uranium manganese phosphide (UMn4P2) (P4_2/mnm), (100) surface, thickness t = 3.5 Å | LDA (remark: doubtful) | density of states within about 0.2 eV of the Fermi energy: 1.515 states/eV per atom | spin polarisation near the Fermi level: -22.44 % | largest atomic spin magnetic moment: 2.381 Bohr magnetons
cobalt zinc germanide (Co3Zn2Ge2) (R-3m), (0001) surface, thickness t = 19.3 Å | GGA-PBEsol | density of states within about 0.2 eV of the Fermi energy: 0.643 states/eV per atom
rhodium boride (Rh2B) (Pnma), (010) surface, thickness t = 7.5 Å | r2SCAN+D3(BJ) | density of states within about 0.2 eV of the Fermi energy: 0.975 states/eV per atom
Fe-Pt-Zn compound FePt2Zn (P4/mmm) | mBEEF | density of states within about 0.2 eV of the Fermi energy: 0.402 states/eV per atom | average Fermi velocity: 6.448 10⁵ m/s | spin polarisation near the Fermi level: -39.13 % | largest atomic spin magnetic moment: 3.286 Bohr magnetons
zirconium niobium nickel phosphide (ZrNbNiP) (P2_1/m), (010) surface, thickness t = 3.6 Å | TM | density of states within about 0.2 eV of the Fermi energy: 0.813 states/eV per atom
Mg-Pt-Pd compound MgPtPd4 (Cmmm), (100) surface, thickness t = 7.8 Å | HISS | density of states within about 0.2 eV of the Fermi energy: 0.566 states/eV per atom
yttrium palladium gallium germanide (Y3Pd2Ga3Ge) (P-62m), (10-10) surface, thickness t = 12.7 Å | SCAN+rVV10 | density of states within about 0.2 eV of the Fermi energy: 0.467 states/eV per atom
MoPt (Pmma), (110) surface, 8.1 Å film | HSEsol | density of states within about 0.2 eV of the Fermi energy: 0.590 states/eV per atom